{"compound": "amorphous SiO2 surface with 1.4 free OH/nm²", "system": "etch step (*O)SiF3 + HF(g) + NH3(g) → *OH + NH3(g) + SiF4(g) (HF breaking the last Si-O back bond, with NH3 as the proton's relay; once the site has reacted with 2 HF), at the silicon atom originally bound to fluorine at 1.56, 1.57 and 1.58 Å and to oxygen at 1.59 Å, with the 1.59 Å bond being cleaved, 1.45 nm² slab model", "method": "r2SCAN+rVV10", "remark": "this method missed its lab check on barriers; a barrierless path may exist; a higher saddle may lie on the way; one patch of a glass that a learned potential made; one site of one small amorphous model; the saddle covers only a later part of the step; the surface is metastable, as it has a lower form", "activation energy relative to the start of the reaction path [eV]": 0.40, "ΔETS vs. isolated reactants [eV]": -1.23, "largest forward energy span between any two states of the reaction profile, including desorption [eV]": 1.59}
{"compound": "β-Si3N4(0001) functionalized with 6.0 NH2 and 6.0 NH per square nanometer", "system": "reaction Ga-N-H* + TaCl5 → Ga-N-TaCl4* + HCl (next cycle's ligand exchange; following N-H* + GaMe3 → N-GaMe2* + CH4 and then N-GaMe2* + NH3 → N-GaMe(NH2)* + CH4 and then N-GaMe(NH2)* + NH3 → N-Ga(NH2)2* + CH4; the grafted Ga is bonded to one N and one NH2 of the surface), periodic cell with a 1.50 nm² cross section", "method": "HSE06-D3(BJ)//r2SCAN+rVV10", "remark": "r2SCAN+rVV10 missed its lab check on barriers", "energy barrier from an intermediate [eV]": 0.73, "ΔETS (vs. separated reactants) [eV]": -1.75, "reverse barrier, transition-state energy minus that of an intermediate [eV]": 0.52, "maximum rise in energy from any state to a later one on the full reaction and desorption profile [eV]": 1.10}
{"compound": "otherwise H-terminated Si(001)-(2×1)", "system": "reaction SiH2Cl* + H* → SiH2* + HCl(g) (elimination from an adsorbed fragment; the group's Cl leaves with the other site's H, and its Si atom bonds to that site) at neighbouring atoms of two dimers in one row (Si-SiH2Cl and Si-H), 2.36 nm² slab cell", "method": "RPBE//r2SCAN+rVV10", "remark": "not checked against measurements", "kinetic barrier, largest minimum-to-TS energy rise [eV]": 2.76}
{"compound": "H/Ge(111) at a coverage of one H on every top-layer Ge atom", "system": "etch step (*Ge)GeH(OH)2 + H2O(g) → *GeH + GeH(OH)3(g) (H2O breaking the last Ge-Ge back bond), periodic slab with a lateral area of 1.25 nm²", "method": "rev-vdW-DF2//r2SCAN+rVV10", "remark": "r2SCAN+rVV10 missed its lab check on barriers", "activation barrier relative to the adsorbed reactants [eV]": 1.54, "ΔETS vs. isolated reactants [eV]": 1.12, "energy barrier for the back reaction from the adsorbed product complex [eV]": 0.98}